Simulation summary

formula & space group & case & method & work function [eV] & measured \\
\hline
ordered Mg2.5Zn0.5Ga (101) & No. 140 & - & DFT-r2SCAN & 3.73 & - \\
LiScPt & Cmcm & (021) surface & r²SCAN+rVV10 & 3.01 & - \\
Mg2SbN (010) & No. 63 & - & DFT-r2SCAN & 4.94 & - \\
hafnium disilicide (100) & No. 70 & - & DFT-r2SCAN & 4.01 & HfSi2 (Cmcm): work function = 4.51 eV (298 K) \\
VFe3 & Fm-3m & (210) surface & DFT-r2SCAN & 4.15 & - \\
YZr2N3 (01-18) & No. 164 & - & DFT-r2SCAN & 2.01 & - \\
LiMg2SbP & Cmcm & (100) surface & DFT (LDA) & 4.11 & - \\
InSnBi & P63/mmc & (11-24) surface & r²SCAN+rVV10 & 4.08 & - \\